Calculated properties

formula & case & method & remark & log10 of the net turnover frequency in s⁻¹ at 250 °C, neglecting competing reactions & log10 of the net turnover frequency in s⁻¹ at 400 °C, neglecting competing reactions & log10 of the net turnover frequency in s⁻¹ at 550 °C, neglecting competing reactions \\
\hline
amorphous SiO$_2$ surface with an OH density of 4.1 nm⁻² & reaction [C4H7O2]* + MoCl5 → Cl* + [C4H7O2]MoCl4 at a full inhibitor layer of butanoic acid (bound by nPrCOOH + OH* → C4H7O2* + H2O; 3.4 per nm²), 10 Pa gas pressure, 1.45 nm² cell & transition-state theory on optB88-vdW//r2SCAN+rVV10 & not checked against measurements; an unconfirmed saddle; one patch of a glass that a learned potential made; the separated products may be too high; the slab has a lower form; with estimated vibrations & -5.6 & -4.3 & -3.6 \\